First-principles data

Crystal, Theory, Remark, Singlet transition-state energy without ZPE relative to the free reactants [kJ mol⁻¹]
gas-phase silylation reaction IrCl(CO)₃ + Si₂H₆ → Ir(SiH₃)(CO)₃ + SiH₃Cl, r2SCAN-D4 on a saddle from the learned potential OrbMol-v2, not checked against measurements; DFT didn't confirm this saddle, 39.1